DFT results

[HSEsol] Ga2GeSe (space group I-42d): static dielectric constant ε_0 = 14.7
[B3LYP, of the electrons alone, at long wavelengths] Ti₂SiO₆ (space group P3̄1m): refractive index anisotropy (Δn) = 0.314, optical index n = 2.351
[r2SCAN] wurtzite MgTe (space group P63mc), (10-10) surface: surface formation energy = 0.35 J/m2
[r2SCAN with the coupling to phonons] Ti₂InN MAX phase: γ (r2SCAN, with SOC correction if any) = 7.32 mJ/(mol K²)